crystal & case & theory & remark & E_act (adsorbed reactants → TS) [eV] & energy of the transition state with respect to the infinitely separated reactants [eV] & reverse barrier [eV] \\
\hline
amorphous SiO₂ terminated by -OSi(CH₃)₃ at 2.1 nm⁻² and -OH at 2.1 nm⁻² & etch step (*O)3Si(OH) + H2O(g) → (*O)2Si(OH)2 + *OH (H2O breaking the Si-O back bond), reaction site: Si, initial bonds to O: 1.60, 1.61, 1.62 and 1.65 Å, bond broken: 1.65 Å, cell area: 1.45 nm² & HSE06-D3(BJ)//r2SCAN+rVV10 with a CCSD(T) cluster correction & r2SCAN+rVV10 missed its lab check on barriers; a higher saddle may lie on the way; one patch of a glass that a learned potential made; one site of one small amorphous model & 1.65 & 1.19 & 1.19 \\